Simulation summary

* D022-TiGa3 (I4/mmm): PBEsol bulk modulus 113 GPa